Simulation summary

formula	symmetry	case	theory	theoretical band gap [eV]
Cd2HgZnS4	Pm, monoclinic	+3% biaxial strain parallel to (001)	HSE06@PBE	1.53
Ni2AgPb	P4/mmm, tetragonal	-	LDA	0.00
C8H6BrN3O2	P-1	at 4 GPa	r2SCAN+D4	2.58
CoPt7	Fm-3m, cubic	-1% biaxial strain parallel to (001)	HISS	0.00
YPd2Bi	Pm-3m	-	PBEsol	0.00
Nb4Mn4Ni4Al3Ga	P-43m	-	HSE06	0.00
CdHg3S4	Pc	-	mBJ	1.04
Pb3HgTe4	P1, triclinic	ordering with P1 symmetry, 46% of pairs unlike	ωB97X	3.86